When Al on Mo's site in a stack of monoclinic HfO2(010) between Mo(110) electrodes (interface 1, electrode-side interfacial plane, coordination 10 Mo + 1 O, 9.4×10^13 cm^-2) is calculated with HSE06 hybrid DFT (remark: one site in one model; only its sign was checked against measurements), the electron Schottky barrier shift (positive if the effective work function rises) is 0.02 eV.
When the reaction C (second layer) + Si (top layer) → C (top layer) + Si (second layer) (direct exchange between the top two layers; the two bonded atoms swap places directly, with no adatom or vacancy to help) on clean Si(001)-2×1, strained by −3.0% in its plane (2.22 nm² cell) is calculated with rev-vdW-DF2//r2SCAN+rVV10 (remark: not checked against measurements; a bare dimer is flat rather than buckled in some state), the ΔE_rxn is -0.01 eV and the reaction energy to the product at the most stable site found is -0.17 eV.
When an O atom (bonded to 1 In and 3 Zn; 3.36 Å from the defect) at an O vacancy holding two H (charge +2; as one H on metal and a hydroxyl; the missing O was bonded to 1 In and 3 Zn; nearest metals Zn at 1.9 Å, Zn at 1.9 Å, In at 2.4 Å, Zn at 2.5 Å and Zn at 3.0 Å) in a-InZnO (In:Zn = 1:3) is calculated with r2SCAN meta-GGA (remark: not checked against measurements; a learned potential made the glass; without the cell's charged background, about 0.2 eV higher per unit of positive charge; with the core hole its sign may differ), the initial-state oxygen 1s core-electron binding energy minus its mean value in the film without defects is 0.44 eV and the initial-state O 1s core-level binding energy shift relative to the same atom in the defect-free structure is 0.37 eV.
We ran r2SCAN+rVV10//rev-vdW-DF2 on BCl(a) + H(a) → HCl(a) + B(a) on Mo(321) (remark: the same calculation in rev-vdW-DF2 missed its lab check; only an estimate, as no saddle converged) and found that its transition-state energy relative to the separately adsorbed reactants is 3.25 eV.
When wurtzite Ga₀.₇₅Sc₀.₂₅N doped with 12.5% Y on the cation sites (zero stress, one Ga₃₀Sc₁₂Y₆N₄₈ special quasirandom structure (SQS)) is calculated with r2SCAN+rVV10, the mean Z* of N normal to the c axis is -2.86 e and the mean Z*zz of N (z ∥ c) is -3.04 e.
We ran r2SCAN+rVV10//rev-vdW-DF2 on the elementary step *HBr → *Br + *H on the Si-terminated tetragonal MoSi₂(112) surface (remark: not checked against measurements) and found that its reaction energy relative to isolated adsorbed species, without coadsorbate interactions is -1.98 eV.
When trichloro(cyclopentadienyl)hafnium adsorbed on a full inhibitor layer of (dimethylamino)trimethylsilane (bound by SiMe3(NMe2) + H* → SiC3H9* + C2H7N; 2.5 per nm²), less one molecule per cell, on amorphous HfO₂ with 6.7×10¹⁴ OH/cm² (1.19 nm² supercell, gas pressure 10 Pa) is calculated with transition-state theory on optB88-vdW//r2SCAN+rVV10 (remark: not checked against measurements; one patch of a glass that a learned potential made; with estimated vibrations), the log10(θ) at adsorption-desorption equilibrium for the intact molecule, 250 °C, reactions ignored is -2.8.
We ran a collision-limit estimate on PBE0-D3(BJ) on the gas-phase reaction SiCl2(NHMe2) → SiCl2 + HNMe2 (remark: not checked against measurements) and found that its upper-limit estimate of log10(k∞ / s⁻¹) at T = 200 °C is 5.2, its upper-limit estimate of log10(k∞ / s⁻¹) at T = 300 °C is 7.5 and its upper-limit estimate of log10(k∞ / s⁻¹) at T = 400 °C is 9.2.